When Ca substituting for K in tetragonal CsF₄H₂K [I422] (1/4 substitution) is calculated with PBEsol, the energy of substitution is 0.78 eV. We ran PBEsol on Cl substituting for S in galena (PbS) [Fm3̄m] (1/16 substitution) and found that its energy of substitution is -0.20 eV. When Zn substituting for Sn in cubic Nb₆PbSn [Pm3̄] (1/4 substitution) is calculated with PBE (remark: doubtful: it includes the strain energy of another functional's geometry), the energy of substitution is 0.91 eV. When As substituting for Si in 3R-CaSi₂ (1/32 substitution) is calculated with PBEsol+D3(BJ) (remark: doubtful: it includes the strain energy of another functional's geometry), the energy of substitution is -0.24 eV. When Hf substituting for La in Ba2LaRuO6 [R-3] (1 in 4) is calculated with PBE (remark: doubtful), the energy of substitution is -0.98 eV. We ran r2SCAN on Sn substituting for In in InGaAl2N4 [P-42m] (1 in 4) (remark: doubtful: it includes the strain energy of another functional's geometry) and found that its energy of substitution is 1.73 eV. When W substituting for Ta in orthorhombic Si₄TaTi₃ [Pmmm] (1/4 substitution) is calculated with PET-OMat-S (machine-learned potential), the energy of substitution is 0.69 eV. We ran WC on Sb substituting for Cd (site 2 of 2) in monoclinic AlCdGaS₄ [P2] (1/4 substitution) (remark: doubtful: it includes the strain energy of another functional's geometry) and found that its energy of substitution is 2.82 eV.